Calculated properties

According to PBE, trigonal Hg<sub>3</sub>S<sub>2</sub>Se (P3m1) has a compression modulus of 47 GPa.

According to PET-OMat-S (machine-learned potential), cubic CaRbF<sub>3</sub> (Pm-3m) has a compression modulus of 48 GPa. In experiments on it, the bulk modulus is 50.33 GPa (cubic perovskite, 298 K, adiabatic, from single-crystal elastic constants, ultrasonic pulse).